Q: What does r²SCAN+rVV10 give for the etch step (*Ge)(*GeH)2GeH + H2(g) → (*Ge)(*GeH)GeH2 + *GeH2 (H2 breaking the Ge-Ge chain bond) on Ge(110), with one H on each top Ge atom (1.36 nm² cell) (remark: not checked against measurements)?
A: The adsorption energy E_ads before reaction (negative = exothermic) is -0.03 eV and the relative energy of the product (separated reactants = 0) is 0.94 eV.

Q: What does HSE06-D3(BJ)//r²SCAN+rVV10 give for the ligand transfer F* + SiCl4 → Cl* + SiFCl3, which hands Cl to a top Hf atom (originally bonded to 6 F) on a-HfOF2 (lateral cell area of 1.39 nm²) (remark: not checked against measurements; one site of one small amorphous model)?
A: The E_ads before reaction (negative = bound) is -0.68 eV, the energy change of reaction, separated reactants to products after desorption is -0.20 eV, the energy of the adsorbed product state with respect to the separated reactants is -0.69 eV, the energy of the desorbed gaseous product relative to its adsorbed state is 0.49 eV and the ΔE (separated reactants → separated products, most stable surface structure found) is -0.27 eV.

Q: What does ωB97M-V//r²SCAN+rVV10 give for the etch step (*Si)SiF3 + HF(g) → *SiH + SiF4(g) (HF breaking the last Si-Si back bond; once the site has reacted with 2 HF) on Si(111), with one H on each top Si atom (1.15 nm² cell) (remark: not checked against measurements)?
A: The E_ads before reaction (negative = bound) is -0.23 eV, the energy change of reaction, separated reactants to products after desorption is -1.70 eV, the energy of the adsorbed product state with respect to the separated reactants is -2.00 eV and the energy of the desorbed gaseous product relative to its adsorbed state is 0.31 eV.

Q: What does r²SCAN+rVV10 give for the reaction Mg-O-H* + Hf(NMe2)4 → Mg-O-Hf(NMe2)3* + HNMe2 (next cycle's ligand exchange; following O-H* + MgCp2 → O-Mg(C5H5)* + CpH and then O-Mg(C5H5)* + H2O → O-Mg(OH)* + CpH; the grafted Mg is bonded to two O and one OH of the surface) on α-cristobalite SiO2(101) with 4.9 single silanols per nm² (1.63 nm² cell) (remark: not checked against measurements; other bonds change too; the reference surface relaxed to a lower form)?
A: The E_ads before reaction (negative = bound) is -1.91 eV.

Q: What does rev-vdW-DF2//r²SCAN+rVV10 give for the reaction H2S → SH* + H* (dissociative adsorption) on (2×1)-O/Mo(110) with 1/2 ML of O at 3-fold sites (1.12 nm² slab cell) (remark: not checked against measurements)?
A: The E_ads before reaction (negative = bound) is -0.73 eV, the product energy referenced to the separated reactants is -1.20 eV and the energy change from the separated reactants to the product, at the best site located is -1.84 eV.

Q: What does rev-vdW-DF2//r²SCAN+rVV10 give for the reaction AsH3(g) → AsH2* + H* (dissociative adsorption) at the two atoms of one dimer (bare Ge and bare Ge) on clean Ge-terminated Si(001)-(2×1) (2.36 nm² slab cell) (remark: not checked against measurements)?
A: The E_ads before reaction (negative = bound) is -0.68 eV and the product energy referenced to the separated reactants is -1.49 eV.

Q: What does rev-vdW-DF2//r²SCAN+rVV10 give for the etch step CH2F2(g) → CH2F (on 1 Hf and 1 O) + F (on 1 Hf) (CH2F2 breaking its C-F bond) on bare amorphous HfO2 (1.19 nm² cell) (remark: not checked against measurements; one patch of a glass that a learned potential made)?
A: The E_ads before reaction (negative = bound) is -0.79 eV and the energy of reaction, separated reactants to product is -2.74 eV.

Q: What does r²SCAN+rVV10 give for the reaction N-SiH2I* + H → N-SiH2* + HI (ligand's removal by a hydrogen atom; following N-H* + SiH2I2 → N-SiH2I* + HI; the grafted Si is bonded to one NH of the surface) on NH2/NH-terminated β-Si3N4(0001) (6.0 and 6.0 nm⁻², respectively) (periodic cell with a 1.50 nm² cross section) (remark: not checked against measurements; no other adsorption site was searched)?
A: The adsorption energy E_ads of the reactant (negative = exothermic) is -0.17 eV.